Computed values

Calculations on TaPt2SeS4Te (Cm) with rVV10 yield an average volume per atom of 21.9 Å³ per atom.
Calculations on Ba2Cu3Se5 (Cmmm) with DFT-HSE06 yield an average volume per atom of 27.6 Å³ per atom.
Calculations on TiSi3C4 (Amm2) (-1% biaxial strain in the (001) plane) with DFT-PBEsol yield an average volume per atom of 10.9 Å³ per atom.
Calculations on LuSbO4 (C2/m) with SevenNet-l3i5 (machine-learned potential) yield an average volume per atom of 15.1 Å³ per atom.
With DFT-PBEsol, we obtain for Zn2Pt5Cu (I4/mmm) an average volume per atom of 14.1 Å³ per atom.
Calculations on the Ca-Mg-Y compound CaMg6Y (P4/mmm) with DFT (LDA) yield an average volume per atom of 24.6 Å³ per atom.
With rev-vdW-DF2, we obtain for the Ta-Mo compound Ta3Mo5 (Cmmm) an average volume per atom of 16.4 Å³ per atom.
Calculations on copper aluminum sulfide (Cu3AlS4) (I-42m) (+0.75% uniaxial strain along [001]) with DFT-HSE06 yield an average volume per atom of 18.2 Å³ per atom.
Calculations on Cs2Ca2PAs (P4mm) with DFT-PBEsol yield an average volume per atom of 34.5 Å³ per atom.
Calculations on CdZn3S2Se2 (R3m) with MS0 yield an average volume per atom of 22.6 Å³ per atom.
With PET-OMat-S (machine-learned potential), we obtain for D022-Mn3Ga (I4/mmm) (+2% uniaxial strain along [001]) an average volume per atom of 12.6 Å³ per atom.
Calculations on Sn2SiGe2 (R3m) (at 4 GPa) with PET-OMat-S (machine-learned potential) yield an average volume per atom of 26.0 Å³ per atom.
Calculations on the Nb-V-Au compound Nb3VAu4 (I4/mmm) with DFT-r2SCAN yield an average volume per atom of 17.0 Å³ per atom.
Calculations on Mo3Ni (Pm-3n) with TM yield an average volume per atom of 14.3 Å³ per atom.
Calculations on strontium ruthenium zinc hydride (SrRuZnH6) (R3m) with r²SCAN+D3(BJ)+SOC yield an average volume per atom of 10.6 Å³ per atom.
Calculations on ordered Rb0.5K0.5Cl (R-3m) with vdW-DF3-opt2 yield an average volume per atom of 32.4 Å³ per atom.
With PET-MAD-S 1.6 (machine-learned potential), we obtain for barium molybdenum nitride (BaMoN2) (P4/nmm) an average volume per atom of 16.6 Å³ per atom.
Calculations on yttrium aluminum carbide (Y2AlC) (R-3m) with r²SCAN+SOC yield an average volume per atom of 21.9 Å³ per atom.
Calculations on RuNi3Si8 (Pm-3m) (+1.6% biaxial strain in the (001) plane) with MACE-MPA-0 (machine-learned potential) yield an average volume per atom of 14.0 Å³ per atom.
With DFT (LDA), we obtain for La4SiGeS2 (I-4m2) an average volume per atom of 26.3 Å³ per atom.
With DFT-r2SCAN, we obtain for In3GaN2As2 (Cm) (-0.5% biaxial strain in the (010) plane) an average volume per atom of 19.7 Å³ per atom.
With optB86b-vdW, we obtain for ordered Sn0.5Si0.5O2 (Pnc2) an average volume per atom of 9.9 Å³ per atom.
With DFT-r2SCAN, we obtain for the Co-Cu-Al compound Co2CuAl (I4/mmm) an average volume per atom of 11.8 Å³ per atom.
Calculations on YAgSeS (P3m1) (3 + 3 superlattice) with PET-OMAD-S (machine-learned potential) yield an average volume per atom of 23.7 Å³ per atom.